First-principles data

pristine W(110), surface W atom (bonded to 10 W, and to Cl of the adsorbate; 0.1 Å above the adsorbate-free surface's top heavy atom) beside intact adsorbed SiMe3Cl, coverage 0.88 per nm² | PBEsol ΔSCF on r²SCAN+rVV10 geometries (remark: its lab check passed, but had no case like this; at best metastable, as a reacted form is lower) | core-level W 4f7/2 binding energy (from the Fermi level, calibrated to one measured line) 31.30 eV | core-level W 4f7/2 binding-energy shift (relative to the substrate's own line) -0.09 eV